Simulation summary

formula, system, method, result
the reactant complex of the gas-phase protolysis Cu(acac)2 + CH3CH(CH3)OH → Cu(CH3CH(CH3)O)(acac) + Hacac, "doublet; Hacac: acetylacetone (enol), acac: acetylacetonate", ωB97X-D3(BJ), H-O distance (bond that the reaction forms) 2.66 Å; H-O Mayer bond order (bond that the reaction forms) 0.00
transition state of the gas-phase protolysis Ti(CH3CH(CH3)O)4 + N2H4 → Ti(CH3CH(CH3)O)3(NH2NH) + CH3CH(CH3)OH, singlet path, ωB97X-D3(BJ), H-O distance (forming bond) 1.20 Å; H-O Mayer bond order (forming bond) 0.48
"reactant complex for protolysis of Pt(acac)2 by (CH₃)₂NNH₂ in the gas phase, releasing Hacac and leaving Pt(CH₃N(CH₃)NH)(acac)", "singlet; Hacac: acetylacetone (enol), acac: acetylacetonate", ωB97X-D3(BJ), H-O distance (bond that the reaction forms) 2.18 Å; H-O Mayer bond order (bond that the reaction forms) 0.00
transition state of the gas-phase reaction MoCp2 + Si(OOH)(OSiH3)3 → MoH(OOSi(OSiH3)3)Cp2, singlet path; second reactant: a molecular model of a hydroperoxide; surface modeled: silica, ωB97X-D3(BJ), H-O distance (breaking bond) 1.22 Å; H-O Mayer bond order (breaking bond) 0.43; Mo-H distance (forming bond) 1.81 Å; Mo-H Mayer bond order (forming bond) 0.44; Mo-O distance (forming bond) 2.31 Å; Mo-O Mayer bond order (forming bond) 0.26